Calculated properties

According to DD-RSH-CAM, Y on Hf's site in HfO2 [Pca21] has a dNN(Y–O) at q = +1 of 2.11 Å, an Y displacement from the ideal lattice site, charge state +1 of 0.25 Å, a dNN(Y–O) at q = -1 of 2.15 Å and an Y displacement from the ideal lattice site, charge state -1 of 0.05 Å.

According to HSE06, an yttrium atom occupying a zirconium lattice site (Y_Zr) in rhombohedral lead zirconate titanate 50/50 [R3m] (remark: this charge state isn't settled) has a dNN(Y–O) at q = +3 of 2.17 Å, an Y displacement from the ideal lattice site, charge state +3 of 0.16 Å, a dNN(Y–O) at q = -1 of 2.13 Å and an Y displacement from the ideal lattice site, charge state -1 of 0.15 Å.

According to r2SCAN, an yttrium atom occupying a germanium lattice site (Y_Ge) in alpha-quartz germanium(IV) oxide [P3₁21] has a dNN(Y–O) at q = +3 of 2.02 Å, an Y displacement from the ideal lattice site, charge state +3 of 2.00 Å, a dNN(Y–O) at q = +1 of 2.09 Å, an Y displacement from the ideal lattice site, charge state +1 of 1.52 Å, a dNN(Y–O) at q = 0 of 2.08 Å and an Y displacement from the ideal lattice site, charge state 0 of 0.71 Å.

At the r2SCAN level, an yttrium atom occupying a beryllium lattice site (Y_Be) in wurtzite beryllium monoxide [P6₃mc] shows a dNN(Y–O) at q = +1 of 2.03 Å, an Y displacement from the ideal lattice site, charge state +1 of 0.05 Å, a dNN(Y–O) at q = 0 of 2.06 Å, an Y displacement from the ideal lattice site, charge state 0 of 0.16 Å, a dNN(Y–O) at q = -1 of 2.04 Å and an Y displacement from the ideal lattice site, charge state -1 of 0.33 Å.

At the HSE06 level, an yttrium atom occupying an indium lattice site (Y_In) in bixbyite diindium trioxide [Ia3̄] (24d Wyckoff site with 6 oxygen neighbors, average site–O distance 2.19 Å) (remark: this charge state isn't settled) shows a dNN(Y–O) at q = +2 of 2.18 Å, an Y displacement from the ideal lattice site, charge state +2 of 0.20 Å, a dNN(Y–O) at q = 0 of 2.19 Å and an Y displacement from the ideal lattice site, charge state 0 of 0.01 Å.